formula, space group, case, theory, remark, result
W, "Im-3m, no. 229", "under uniaxial tension along [210], all other stress components relaxed", DFT (PBEsol), -, tensile stress (true) at 12.5% extension 30.2 GPa; tensile stress (true) at 13.8% extension 29.7 GPa; tensile stress (true) at 15% extension 28.6 GPa
underdense amorphous InGaZnO4 of density 5.53 g/cm³, -, "O atom (bonded to 2 In and 2 Zn at 1.95 to 2.21 Å), pristine structure from quench run 6", HSE06 on r2SCAN geometries, such values missed their lab check; a learned potential made the glass, ¹⁷O QCC (C_Q) 1.80 MHz
bare Ru(0001) slab, -, "reaction HfCp(OMe)3 → C8H13HfO3* + H* (by C-H scission; HfCp(OMe)3 = (cyclopentadienyl)trimethoxohafnium) at a full inhibitor layer of bis(dimethylamino)dimethylsilane (bound by SiMe2(NMe2)2 → SiC6H17N2* + ½ H2; 1.9 per nm²), less one molecule per cell,, surface cell area 1.57 nm², p = 10 Pa", transition-state theory on rev-vdW-DF2//r2SCAN+rVV10, not checked against measurements; with estimated vibrations, Arrhenius activation energy of the reaction from the adsorbed state at 250 °C 0.78 eV; decadic logarithm of the rate coefficient in s⁻¹ for reaction out of the adsorbed state at 250 °C 5.6; base-10 logarithm of the reverse rate coefficient in s⁻¹ at 250 °C 7.4; log10 of the probability of reaction per gas-surface collision at 250 °C -3.7
conversion of adsorbed ScI3 and adsorbed AlCl2 into adsorbed AlCl2I and adsorbed ScI2 on Al/Sc-terminated Al3Sc(111), -, -, harmonic transition-state theory on optB88-vdW//rev-vdW-DF2, "the same calculation in rev-vdW-DF2 missed its lab check on barriers; the barrier may be too low, as DFT didn't follow the whole path", "log10 of the reverse rate constant in s⁻¹ at 300 °C, per site at unit coverages 13.1"
amorphous In-Ga-Zn oxide (In:Ga:Zn = 3:1:1), -, "Zn atom (bonded to 4 O; 2.35 Å from the defect) at interstitial H (charge -1; as a hydroxyl; nearest metals Zn at 2.3 Å, Zn at 2.5 Å, In at 2.5 Å, In at 2.8 Å and Ga at 3.0 Å)", r2SCAN meta-GGA, "such values missed their lab check; a learned potential made the glass; metals trap two of the electrons, and in HSE06 such forms are almost never as stable as charge +1; includes a lasting rearrangement of the glass", ⁶⁷Zn NQCC (C_Q) 33.8 MHz; quadrupolar asymmetry parameter η_Q 0.56
gas-phase dissociative ionization e⁻ + Si(OMe)3(OAc) → Si(OMe)3⁺ + OAc + 2 e⁻, -, -, PBE0-D3(BJ)//ωB97X-D3(BJ), not checked against measurements, thermochemical threshold at 0 K 11.27 eV
disordered RuO2 on Ru(0001) with an OH density of 3.8 nm⁻² (ruthenium native-oxide model), -, "reaction [C6H6N]* + Ru(tmm)(CO)3 → [C6H6N]Ru(tmm)(CO)2* + CO (Ru(tmm)(CO)3 = tricarbonyl(trimethylenemethane)ruthenium) at a full inhibitor layer of aniline (bound by aniline + OH* → C6H6N* + H2O; 3.8 per nm²), 1.57 nm² periodic slab model", optB88-vdW//r2SCAN+rVV10, "not checked against measurements; from a constrained structure, not a true saddle; its electronic state is in doubt; one patch of a glass that a learned potential made", ΔE‡ relative to the separated reactants 2.86 eV; E_a from the adsorbed state 3.51 eV
gaseous TiMeF, -, name: fluoro(methyl)titanium, ωB97X-D3(BJ), -, Hirshfeld charge on Ti 0.53 e; Hirshfeld charge of the methyl ligand -0.23 e; Hirshfeld charge on F -0.30 e; Hirshfeld spin on Ti 1.97; Hirshfeld spin population of the methyl group 0.02; Hirshfeld spin on F 0.02
V_O with added N near the a-Al2O3/a-InGa3Zn2O8 interface, -, "0.4 Å deep in a-Al2O3, measured from interface 2", HSE06 hybrid DFT, one site in one model; includes a wider rearrangement of the stack; a lower structure may be missing; an unsure charge correction; not checked against measurements, "dissociation energy for release of a free N atom, E_F = E_VBM of a-InGa3Zn2O8 7.12 eV; binding energy of N relative to a free N atom (positive if bound), Fermi level at midgap of amorphous InGa3Zn2O8 4.26 eV"
amorphous In-Ga-Zn oxide (In:Ga:Zn = 1:1:4), -, "O atom (bonded to 1 In and 3 Zn; 3.61 Å from the defect) at interstitial H (charge -1; as a hydroxyl; nearest metals Zn at 2.2 Å, Zn at 2.7 Å, In at 2.7 Å, Zn at 2.7 Å and Zn at 2.8 Å)", LAK on r2SCAN geometries, "such values missed their lab check; a learned potential made the glass; it may ionize in a larger cell; metals trap two of the electrons, and in HSE06 such forms are almost never as stable as charge +1", ¹⁷O QCC (C_Q) 3.10 MHz
one O-for-Si substitution 4.2 Å deep in TaSi2(10-12) with Si termination, -, O displaced from the lattice site after relaxation, RPBE on rescaled rev-vdW-DF2 geometries, the same calculation in rev-vdW-DF2 missed its lab check on pure metals, ΔE for host + H2O(g) → host with O replacing one Si + H2(g) + Si(s) 3.04 eV
bare TiN(100), -, "surface Ti atom (bonded to 5 N, and to N of the adsorbate; 0.1 Å below the adsorbate-free surface's top heavy atom; one of 2 alike) beside the adsorbed product of the step Hf(NMe2)4 → Hf(NMe2)3* + NMe2*, coverage 0.86 per nm²", PBEsol ΔSCF on r2SCAN+rVV10 geometries, "its lab check passed, but had no case like this; the program warned about the relaxation's electronic state; the product may have lower forms", binding energy offset of the titanium 2p3/2 photoemission peak from the substrate's own peak -0.07 eV
gas-phase dissociative ionization e⁻ + GeMe3(CH2Ph) → GeMe3⁺ + CH2Ph + 2 e⁻, -, -, ωB97M-V//ωB97X-D3(BJ), not checked against measurements, thermochemical threshold at 0 K 9.22 eV
amorphous-phase SiO2, -, "reaction Si-O + H2S → Si-SH + H-O of one molecule with one Si-O bond, one typical bond, r = 1.62 Å, θ(Si–O–Si) = 128°, nearest neighbors of attacked Si: 4 O, of leaving O: 2 Si", r2SCAN on r2SCAN+rVV10 geometries, "barely checked against measurements; a learned potential made the glass; probably about 0.2 eV too low, to judge by coupled cluster on molecules", saddle-point energy (isolated molecule + pristine glass taken as zero) 2.29 eV; E_TS − E(lowest state of the molecule beside the bond) 1.46 eV
Si2H6 on Si-terminated NbSi2(10-12), -, -, detailed balance with unit sticking on optB88-vdW//rev-vdW-DF2, "the same calculation in rev-vdW-DF2 missed its lab check on binding energies; some starts fell apart, so it may be short-lived", log10 of the rate constant for desorption in s⁻¹ at 200 °C 8.0; log10 of the rate constant for desorption in s⁻¹ at 300 °C 9.5; log10 of the rate constant for desorption in s⁻¹ at 400 °C 10.5
bare Mo(110) slab, -, "H2 adsorbed on a full inhibitor layer of hexafluoroacetylacetone (enol) (bound by Hhfac → C5HO2F6* + ½ H2; 2.6 per nm²), 1.54 nm² periodic slab model", rev-vdW-DF2//r2SCAN+rVV10, r2SCAN+rVV10 missed its lab check on layers' densities and losses, non-dissociative adsorption energy (negative if bound) -0.35 eV